First-principles data

Calculations on tetragonal AlHf<sub>5</sub>Zn<sub>4</sub> (P4/mmm) with OFR2 yield a density of states within about 0.2 eV of the Fermi level of 0.422 states/eV per atom.

Calculations on monoclinic AsTe<sub>4</sub>Ti (P2/m) with HSE06+D3(BJ) yield a density of states within about 0.2 eV of the Fermi level of 0.330 states/eV per atom.

Calculations on orthorhombic La<sub>4</sub>N<sub>4</sub>NiPd (Cmmm) with DFT-PBEsol yield a density of states within about 0.2 eV of the Fermi level of 0.215 states/eV per atom.

Calculations on tetragonal AlGaInP<sub>3</sub> (I4mm) with SCAN yield a density of states within about 0.2 eV of the Fermi level of 0.262 states/eV per atom.

Calculations on hexagonal AgInSr (P-62m) with DFT-r2SCAN yield a density of states within about 0.2 eV of the Fermi level of 0.579 states/eV per atom, a shear modulus (Hill average) of 22.08 GPa, a Young's modulus (Hill average) of 56.56 GPa, an elastic constant C11 of 67.30 GPa, an elastic constant C12 of 26.89 GPa and an elastic constant C13 of 32.52 GPa.

With DFT-HSE06, we obtain for tetragonal AgAl<sub>3</sub>Pr (I4mm) (+1.5% biaxial strain in the (100) plane, other dimensions held) a density of states within about 0.2 eV of the Fermi level of 0.225 states/eV per atom, a spin polarisation near the Fermi level of -3.07 %, a largest spin moment on one atom of 2.039 μB, an energy relative to the unstrained cell of 4.363 meV/atom and a mean in-plane stress, positive in tension of 2.667 GPa.

Calculations on monoclinic Se<sub>3</sub>Te<sub>3</sub>WZr<sub>2</sub> (Cm) (at 4 GPa) with r2SCAN+rVV10 yield a density of states within about 0.2 eV of the Fermi level of 0.435 states/eV per atom, a shear modulus (Hill average) of 33.84 GPa, a Young's modulus (Hill average) of 85.39 GPa and a Poisson's ratio (Hill average) of 0.262.

With DFT-HSE06, we obtain for YRhC (P42/mmc) (on the lattice of YCoC) a density of states within about 0.2 eV of the Fermi level of 0.378 states/eV per atom, a shear modulus (Hill average) of 69.42 GPa, a Young's modulus (Hill average) of 183.9 GPa, an elastic constant C11 of 522.7 GPa, an elastic constant C12 of 78.08 GPa and an elastic constant C13 of 96.73 GPa.

Calculations on VAl2Mo2C5 (R3m) with LAK yield a density of states within about 0.2 eV of the Fermi level of 0.393 states/eV per atom.

Calculations on cubic Cu<sub>5</sub>La (F-43m) with BEEF-vdW yield a density of states within about 0.2 eV of the Fermi level of 0.554 states/eV per atom.

With DFT-r2SCAN, we obtain for trigonal Ta<sub>2</sub>W<sub>7</sub> (P-3m1) a density of states within about 0.2 eV of the Fermi level of 0.322 states/eV per atom.

With DFT-PBEsol, we obtain for tetragonal NiP<sub>2</sub>U (P4/nmm) (+1.5% biaxial strain in the (001) plane, other dimensions held) a density of states within about 0.2 eV of the Fermi level of 1.310 states/eV per atom, a spin polarisation near the Fermi level of 65.27 %, a largest spin moment on one atom of 1.125 μB, an energy relative to the unstrained cell of 7.517 meV/atom and a mean in-plane stress, positive in tension of 5.101 GPa.

With DFT-r2SCAN, we obtain for Ba2InSnP (P21/m) (on the lattice of Ba2GaSnP) a density of states within about 0.2 eV of the Fermi level of 0.120 states/eV per atom.

With SCAN+rVV10, we obtain for orthorhombic Al<sub>3</sub>Rh<sub>5</sub> (Cmmm) (+1% biaxial strain in the (001) plane, other dimensions held) a density of states within about 0.2 eV of the Fermi level of 0.527 states/eV per atom.

With MS-B86bl, we obtain for Fe2PtPd3Ir2 (Pmmm) (on the lattice of Fe2PtPd3Ni2) a density of states within about 0.2 eV of the Fermi level of 0.886 states/eV per atom, a spin polarisation near the Fermi level of -0.11 % and a largest spin moment on one atom of 3.251 μB.

Calculations on tetragonal Au<sub>8</sub>TaZr (P4/m) with HSEsol yield a density of states within about 0.2 eV of the Fermi level of 0.434 states/eV per atom.